[r²SCAN+U] VCoKSiO₆ (#5): computed Eg = 2.24 eV
[DD-r²SCANH with spin-orbit coupling] TlAlSi2Te6 (P1): computed Eg = 2.05 eV
[HSE06] BiCl₃ (bismuth trichloride) (#2): computed Eg = 4.08 eV
[HSE06] Ra3SrTh2O8 (Cm): computed Eg = 4.18 eV